[GGA-PBEsol] diffusion of the Co self-interstitial along the coincidence interface of Si-terminated CoSi2(111) with Ta-terminated WC-type TaN(0001), coincidence-site match of 7:12 surface cells, θ = 10.9°, TaN strain -2.2%, -2.2% (remark: the same calculation in r2SCAN missed its lab check; an idealized interface; may depend on the cell's width): Em along [-101] = 2.33 eV, Em along [1-21] = 2.33 eV, minimum migration barrier over directions, relative to the bulk value = -0.26 eV, migration barrier in the easiest direction minus the bulk's, plus the segregation energy = -0.29 eV
[PBEsol on r²SCAN geometries] TaN (P-6m2), Co migration by the vacancy mechanism, on N's site, paired with a vacancy of N (remark: not checked against measurements; a lower path may be missing; activation energies built on it missed their lab check): migration energy in the (001) plane = 3.38 eV, peak energy of the highest impurity–vacancy exchange step, measured from the most strongly bound impurity–vacancy pair = 3.38 eV
[optB86b-vdW on r²SCAN geometries] NbC (niobium carbide) (Fm-3m, No. 225), Mo diffusing interstitially (remark: not checked against measurements): migration barrier in all three dimensions = 0.27 eV, dissolution energy of Mo at the rate-limiting saddle point (reference: bulk molybdenum) = 9.66 eV
[r2SCAN meta-GGA] single Ca adatom on the Al-terminated I4/mmm Al4Ca(112) surface, non-reconstructed surface, lowest-γ termination (remark: this method missed its lab check on pure metals' adatoms): migration barrier parallel to [-110] = 0.70 eV, Q∥ (E_f + Em) for diffusion parallel to [-110], stoichiometric crystal at 300 °C = 1.68 eV, Em (⊥ [-110]) = 1.33 eV, activation energy for diffusion perpendicular to [-110] (formation + migration), stoichiometric crystal at 300 °C = 2.31 eV
[RPBE] the Al adatom on Al-terminated CsCl-type NiAl(210), ideal cut, lowest-energy termination (remark: the same calculation in r2SCAN missed its lab check on pure metals' adatoms): migration barrier parallel to [001] = 0.52 eV, Q∥ (E_f + Em) for diffusion parallel to [001], stoichiometric crystal at 300 °C = 1.29 eV
[r2SCAN meta-GGA] silicon vacancy defect on the (110) surface (Si termination) of B20-structured RhSi, non-reconstructed surface, lowest-γ termination (remark: this method missed its lab check on pure metals' adatoms): migration barrier parallel to [001] = 1.76 eV, Q∥ (E_f + Em) for diffusion parallel to [001], stoichiometric crystal at 300 °C = 2.41 eV
[optB86b-vdW on r²SCAN geometries] TaC (Fm-3m), Ti migration by the vacancy mechanism, on Ta's site, paired with a vacancy of Ta (remark: not checked against measurements; activation energies built on it missed their lab check): migration barrier in all three dimensions = 5.45 eV, peak energy of the highest impurity–vacancy exchange step, measured from the most strongly bound impurity–vacancy pair = 4.62 eV
[HSE06 on r²SCAN geometries] HfN (hafnium nitride) (Fm-3m, No. 225), vacancy-assisted Si migration, substitutional on the N site, paired with V_N (remark: not checked against measurements; a hybrid on so coarse a k-mesh is unreliable in a metal; activation energies built on it missed their lab check): migration barrier in all three dimensions = 3.60 eV, peak energy of the highest impurity–vacancy exchange step, measured from the most strongly bound impurity–vacancy pair = 3.60 eV
[GGA-PBEsol] orthorhombic nickel monosilicide (Pnma, No. 62), vacancy-mediated Co diffusion on the Ni sublattice, path: the lowest for long-range travel along one line (remark: not checked against measurements): barrier height for migration = 2.57 eV
[r2SCAN meta-GGA] zircon-type hafnium silicate, F diffusing interstitially, path: the lowest for long-range travel along one line, charge +1 (remark: not checked against measurements): barrier height for migration = 1.70 eV
[HSE06 hybrid DFT] beta-silicon carbide, Ge diffusing interstitially, path: the lowest for long-range travel, charge +4 (remark: not checked against measurements): barrier height for migration = 4.07 eV, pressure derivative of the migration barrier, dE_m/dP = 3.4 Å³, strain derivative of the migration barrier for biaxial strain in the (001) plane (tensile positive), minimum over orientations = -228 meV/%, highest slope of migration energy vs. tensile biaxial strain in the (001) plane among hop orientations = 16 meV/%, lowest (signed) strain coefficient of the migration energy among orientations, under uniaxial tension along [110] = -150 meV/%, max. dE_m/dε over orientations (uniaxial stress ∥ [110], tensile ε > 0) = 14 meV/%
[r2SCAN meta-GGA] Nb_ads on Si-terminated C40-NbSi2(10-10), top atoms rearranged into the most stable geometry found in the bulk-terminated surface cell (remark: this method missed its lab check on pure metals' adatoms; its lowest form is Nb on Si's site plus Si adatom; a lower path may exist; may not be converged with the cell's size; uses lower magnetic states in which it wasn't relaxed): migration barrier parallel to [010] = 1.71 eV, Q∥ (E_f + Em) for diffusion parallel to [010], stoichiometric crystal at 300 °C = 3.22 eV, energy difference ΔE (saddle point minus unreconstructed defect) for the [010] migration path = 1.26 eV
[r2SCAN meta-GGA] migration of the Al self-interstitial along the Σ5 (310)[001] STGB in CsCl-type RuAl (remark: not checked against measurements; may depend on the cell's width): Em along [1-30] = 2.89 eV
[r2SCAN meta-GGA] Cu3Al (Pmmn, No. 59), aluminum-on-copper-site plus copper monovacancy pair, with b the longer of the a and b axes (remark: this method missed its lab check on diffusion in compounds; a lower path may exist): Em (∥ a) = 0.90 eV, activation energy for diffusion along a (formation + migration), stoichiometric crystal at 300 °C = 2.21 eV, activation energy for a-axis migration, measured from the lowest-lying metastable configuration on the path = 0.81 eV, migration barrier along b = 0.87 eV, activation energy for diffusion along b (formation + migration), stoichiometric crystal at 300 °C = 2.18 eV, Em (∥ b) from the lowest metastable minimum on the path = 0.77 eV
[optB86b-vdW on r²SCAN geometries] TiSi2 (titanium disilicide) (Fddd, No. 70), Ge diffusing interstitially, axes labelled in order of increasing length, a to c (remark: not checked against measurements): Em along [100] = 0.65 eV, migration barrier in all three dimensions = 0.89 eV, dissolution energy of Ge at the rate-limiting saddle point (reference: bulk germanium) = 3.22 eV
[r2SCAN meta-GGA] Ta2C (tantalum hemicarbide) (P-3m1, No. 164), vacancy-assisted Ni migration, substitutional on the Ta site, paired with V_Ta (remark: not checked against measurements; activation energies built on it missed their lab check): migration energy in the (001) plane = 3.30 eV, Em (3D), upper bound = 4.80 eV, peak energy of the highest impurity–vacancy exchange step, measured from the most strongly bound impurity–vacancy pair = 1.94 eV
[GGA-PBEsol] wurtzite aluminum nitride (P6_3mc, No. 186), Ca diffusing interstitially, path: the lowest for long-range travel within one plane, charge +2 (remark: not checked against measurements): barrier height for migration = 0.73 eV, pressure derivative of the migration barrier, dE_m/dP = -0.9 Å³, biaxial strain sensitivity of the activation energy for migration, (001) plane, tension positive = 171 meV/%, lowest (signed) strain coefficient of the migration energy among orientations, under uniaxial tension along [100] = 58 meV/%, max. dE_m/dε over orientations (uniaxial stress ∥ [100], tensile ε > 0) = 61 meV/%
[GGA-PBEsol] alpha-quartz SiO2 (P3221), Ge migration by the interstitial mechanism, path: the lowest for long-range travel along one line, charge +2 (remark: not checked against measurements): barrier height for migration = 0.15 eV, pressure derivative of the migration barrier, dE_m/dP = -0.4 Å³, biaxial strain sensitivity of the activation energy for migration, (001) plane, tension positive = 0 meV/%, lowest (signed) strain coefficient of the migration energy among orientations, under uniaxial tension along [100] = -34 meV/%, max. dE_m/dε over orientations (uniaxial stress ∥ [100], tensile ε > 0) = 18 meV/%
[HSE06 hybrid DFT] cubic Y2O3 (Ia-3), Ga migration by the interstitial mechanism, path: the lowest for long-range travel, charge +1 (remark: not checked against measurements): barrier height for migration = 0.54 eV
[optB86b-vdW on r²SCAN geometries] MoSi2 (molybdenum disilicide) (I4/mmm, No. 139), vacancy-assisted W migration, substitutional on the Mo site, paired with V_Mo (remark: not checked against measurements; a structure wasn't relaxed in its final electronic state; activation energies built on it missed their lab check): migration energy in the (001) plane = 6.29 eV, Em (3D), upper bound = 8.67 eV, peak energy of the highest impurity–vacancy exchange step, measured from the most strongly bound impurity–vacancy pair = 6.29 eV
[RPBE] Al vacancy on Al/Pt-terminated fluorite PtAl2(110), unreconstructed surface (remark: the same calculation in r2SCAN missed its lab check on pure metals' adatoms; this ideal face wouldn't be stable in equilibrium): migration barrier parallel to [-110] = 0.76 eV, Q∥ (E_f + Em) for diffusion parallel to [-110], stoichiometric crystal at 300 °C = 1.58 eV, Em (⊥ [-110]) = 0.69 eV, activation energy for diffusion perpendicular to [-110] (formation + migration), stoichiometric crystal at 300 °C = 1.51 eV
[r2SCAN meta-GGA] HfZrO4 (Pc), Ca migration by the interstitial mechanism, an ordered alloy, path: the lowest for long-range travel along one line, charge +2 (remark: depends on the cell's size; not checked against measurements): barrier height for migration = 2.24 eV
[GGA-PBEsol] CaSi (calcium monosilicide) (Cmcm, No. 63), V_Ca-V_Si divacancy (remark: the same calculation in r2SCAN missed its lab check on diffusion in compounds; a lower path may exist): Em (∥ a) = 2.00 eV, activation energy for diffusion along a (formation + migration), stoichiometric crystal at 300 °C = 4.51 eV, migration barrier along b = 2.39 eV, activation energy for diffusion along b (formation + migration), stoichiometric crystal at 300 °C = 4.90 eV
[optB86b-vdW on r²SCAN geometries] TaSi2 (P6222), Ti migration by the vacancy mechanism, on Ta's site, paired with a vacancy of Ta (remark: not checked against measurements; an upper bound; activation energies built on it missed their lab check): Em along [001] = 5.38 eV, Em (3D), upper bound = 5.42 eV, peak energy of the highest impurity–vacancy exchange step, measured from the most strongly bound impurity–vacancy pair = 4.41 eV
[r2SCAN meta-GGA] Al5W (P6_322, No. 182), aluminum-on-tungsten-site plus tungsten monovacancy pair (remark: this method missed its lab check on diffusion in compounds; its lowest form is Al vacancy plus 2 × Al on W's site; uses lower magnetic states in which it wasn't relaxed): migration barrier perpendicular to the c axis = 4.70 eV, activation energy for diffusion in the basal plane (formation + migration), stoichiometric crystal at 300 °C = 7.86 eV, migration energy in the basal plane, referenced to the lowest-energy metastable state on the migration path = 4.28 eV, energy of the saddle point for in-plane (basal) diffusion above the unreconstructed defect configuration = 4.45 eV, migration energy along the c axis = 4.76 eV, defect formation energy plus migration barrier along the c axis, stoichiometric crystal at 300 °C = 7.93 eV
[r2SCAN meta-GGA] the Al adatom on Lu-terminated C15 Al2Lu(100), ideal cut, lowest-energy termination (remark: this method missed its lab check on pure metals' adatoms; uses lower magnetic states in which it wasn't relaxed; this ideal face wouldn't be stable in equilibrium): migration energy along the slower of two perpendicular surface directions = 1.07 eV, activation barrier for surface hopping along the faster of two axes at right angles = 0.93 eV
[r2SCAN meta-GGA] silicon-I, F diffusing interstitially, path: the lowest for long-range travel, charge -1: barrier height for migration = 0.61 eV
[optB86b-vdW on r²SCAN geometries] MoN (Pnma), Ag migration by the interstitial mechanism, axes b < c < a (remark: not checked against measurements; the perfect host can distort, which makes this less sure): Em along [010] = 2.87 eV, migration energy in the (001) plane = 3.48 eV, migration barrier in all three dimensions = 3.31 eV, dissolution energy of Ag at the rate-limiting saddle point (reference: bulk silver) = 12.25 eV, energy of the true interstitial relative to the lowest-energy configuration, in which it occupies a host site = 2.00 eV, diffusion barrier between interstitial sites, excluding paths that rest on a host atom's site = 1.48 eV
[GGA-PBEsol] Al vacancy on Al-terminated θ-CuAl2(211), non-reconstructed surface, lowest-γ termination (remark: the same calculation in r2SCAN missed its lab check on pure metals' adatoms; this ideal face wouldn't be stable in equilibrium): migration barrier parallel to [-111] = 0.46 eV, Q∥ (E_f + Em) for diffusion parallel to [-111], stoichiometric crystal at 300 °C = 0.88 eV, Em (⊥ [-111]) = 0.66 eV, activation energy for diffusion perpendicular to [-111] (formation + migration), stoichiometric crystal at 300 °C = 1.08 eV
[RPBE] Ta monovacancy on the Si termination of CuAl2-type Ta2Si(211), unreconstructed surface (remark: the same calculation in r2SCAN missed its lab check on pure metals' adatoms; another, rearranged cut of this plane is lower; this ideal face wouldn't be stable in equilibrium): migration barrier parallel to [-111] = 1.68 eV, Em (⊥ [-111]) = 3.01 eV
[r2SCAN meta-GGA] missing-atom defect in the (111) surface of a bcc Mo crystal, larger supercell (135 sites), unreconstructed surface (remark: this method missed its lab check on pure metals' adatoms; this ideal face wouldn't be stable in equilibrium; uses lower magnetic states in which it wasn't relaxed): barrier height for migration = 1.63 eV
[optB86b-vdW on r²SCAN geometries] CoSi2 (cobalt disilicide) (Fm-3m, No. 225), Ru diffusing interstitially (remark: not checked against measurements): migration barrier in all three dimensions = 2.56 eV, dissolution energy of Ru at the rate-limiting saddle point (reference: bulk ruthenium) = 2.24 eV